Simulation summary

formula; symmetry; case; functional; remark; surface energy [J/m2]
monoclinic LiAgInAlO4; P2_1/m, monoclinic; (001) face; r²SCAN; -; 0.73
Y2Pd6B; R-3m; (01-12) surface; GGA-PBEsol; -; 1.68
BAs; P63mc; (11-20) surface; r²SCAN+rVV10; -; 1.67
Fe4Co; I4/mmm; (112) surface; r²SCAN; -; 2.81
hexagonal TiBeSi; P6_3/mmc, hexagonal; (10-12) face; r²SCAN; -; 1.97
Ca7Mn8Si17O48; P1; (010) surface; r²SCAN+U; perhaps lowered by a distortion; 0.88
hexagonal Zr5CSb3; P6_3/mcm, hexagonal; (21-30) face; GGA-PBEsol; -; 1.37
monoclinic Rb2Zn3O4; C2/c, monoclinic; (010) face; r²SCAN; -; 0.47
gadolinium aluminum garnet (Gd3Al5O12); -; (100) face; r²SCAN; -; 1.74
LuScSb2; P-3m1; (10-10) surface; r²SCAN+rVV10; -; 1.10
rhombohedral Ti4Fe3Co; R-3m, rhombohedral; (0001) face; r²SCAN; -; 2.58
Cu15O8; R-3m; (21-31) surface; r²SCAN; -; 0.81
orthorhombic BeSc2Te4; Pnma, orthorhombic; (101) face; r²SCAN+rVV10; -; 0.50
rhombohedral Ta2MnAl3; R-3m, rhombohedral; (12-32) face; r²SCAN; -; 2.29
orthorhombic Ba3YBi3; Cmce, orthorhombic; (001) face; r²SCAN+rVV10; -; 0.40
Ba10V6O25; P-6; (10-12) surface; r²SCAN; perhaps lowered by a distortion; 0.62